DFT results

- Rb$_{2}$SeCl$_{4}$IBr in I4mm, +1.5% shear, axes [100] and [001]: DFT-PBEsol strain energy 0.170 meV atom⁻¹, shear component of the stress tensor 0.122 GPa
- Ca$_{4}$PbTe$_{5}$ in I4/mmm, +3.6% shear, axes [100] and [001]: PET-OMAD-S (machine-learned potential) strain energy 2.018 meV atom⁻¹, shear component of the stress tensor 0.564 GPa
- BC8 Si, under uniaxial strain of +2.4% in the [111] direction, other dimensions fixed: Stillinger-Weber (force field) strain energy 1.588 meV atom⁻¹, uniaxial stress (tension positive) 1.541 GPa
- osbornite (TiN), under biaxial strain of +2% in the (111) plane, other dimensions fixed: MEAM (force field) strain energy 17.11 meV atom⁻¹, half-trace of the in-plane stress tensor (compression negative) 13.67 GPa
- GaAl$_{2}$N$_{3}$ in P6$_{3}$mc, biaxially strained by -1% in the (0001) plane: SCAN+rVV10 strain energy 4.245 meV atom⁻¹, half-trace of the in-plane stress tensor (compression negative) -5.358 GPa
- CsCl-type RhIn in Pm-3m, -3% biaxial strain in the (001) plane: SevenNet-0 (machine-learned potential) strain energy 9.576 meV atom⁻¹, half-trace of the in-plane stress tensor (compression negative) -2.926 GPa
- In$_{4}$S$_{4}$TeSe in Imm2, +3% shear, axes [010] and [001]: rMS-RPBEl strain energy 1.323 meV atom⁻¹, shear component of the stress tensor 0.379 GPa
- Cd3Se2Te in P3m1, +3% biaxial strain in the (0001) plane: rSCAN strain energy 12.45 meV atom⁻¹, half-trace of the in-plane stress tensor (compression negative) 2.194 GPa
- zinc-blende CdTe, +1.12% shear, axes [001] and [110]: PET-MAD-S 1.6+D3(BJ) (machine-learned potential) strain energy 0.140 meV atom⁻¹, shear component of the stress tensor 0.148 GPa
- Cu2ZnSnS4 in I-42m, +2.25% uniaxial strain along [100]: N12 strain energy 1.530 meV atom⁻¹, uniaxial stress (tension positive) 1.249 GPa
- La4Se3O4 in Amm2, -2.4% biaxial strain in the (010) plane, other dimensions held: AM05 strain energy 14.48 meV atom⁻¹, half-trace of the in-plane stress tensor (compression negative) -4.788 GPa
- Na$_{2}$LiTlI$_{4}$ in Cmmm, biaxially strained by -1% in the (010) plane: DFT (LDA) strain energy 1.023 meV atom⁻¹, half-trace of the in-plane stress tensor (compression negative) -0.549 GPa
- MnPt$_{8}$ in I4/mmm, +6.75% shear, axes [100] and [001]: MACE-MPA-0 (machine-learned potential) strain energy 20.21 meV atom⁻¹, shear component of the stress tensor 6.247 GPa
- ZrSe2I2 in C2/m, +2% biaxial strain in the (001) plane, other dimensions held: r²SCAN+D3(BJ) strain energy 5.671 meV atom⁻¹, half-trace of the in-plane stress tensor (compression negative) 1.334 GPa
- RuAl2 in Fddd, +1% biaxial strain in the (100) plane, other dimensions held: MACE-MPA-0 (machine-learned potential) strain energy 3.693 meV atom⁻¹, half-trace of the in-plane stress tensor (compression negative) 4.133 GPa
- hcp Ag in P63/mmc, +1% biaxial strain in the (11-20) plane: EAM (force field) strain energy 1.570 meV atom⁻¹, half-trace of the in-plane stress tensor (compression negative) 1.499 GPa